First-principles data

SCAN run on Ca2MnBr6 in C2/m, sheet, 2 layers finished: maximum local spin moment = 4.529 Bohr magnetons
DFT (r2SCAN) run on Al2O3 in Pbcn, Zr substituting for Al, 1 in 16 (remark: doubtful: differences from other cells or methods may come from unequal k-meshes, smearings or other settings) finished: maximum local spin moment = 0.477 Bohr magnetons
hybrid DFT (HSE06) run on M-type yttrium orthotantalate, Br_O defect (3-fold site), 1 in 16 (remark: doubtful: differences from other cells or methods may come from unequal k-meshes, smearings or other settings) finished: maximum local spin moment = 0.296 Bohr magnetons
DFT (r2SCAN) run on V2Au3 in P4/nmm, (110) surface, 9.3 Å film (remark: not the ground state; doubtful) finished: maximum local spin moment = 2.469 Bohr magnetons
PBEsol+SOC run on CoC4N2H4Cl2, sheet finished: maximum local spin moment = 2.505 Bohr magnetons, magnitude of the largest atomic orbital magnetic moment = 0.346 Bohr magnetons
PBEsol+SOC run on PrAsO4 in I41/a, (001) surface, 5.7 Å film finished: maximum local spin moment = 1.854 Bohr magnetons, magnitude of the largest atomic orbital magnetic moment = 1.380 Bohr magnetons
DFT-PBEsol run on monoclinic Mg4NiO5 in C2/m, No. 12, (100) facet, 12.8 Å film finished: maximum local spin moment = 1.548 Bohr magnetons
r2SCAN+SOC run on anti-ReO3 cuprous nitride, Cr_Cu defect, 8.33% Cr (remark: doubtful: differences from other cells or methods may come from unequal k-meshes, smearings or other settings) finished: maximum local spin moment = 3.949 Bohr magnetons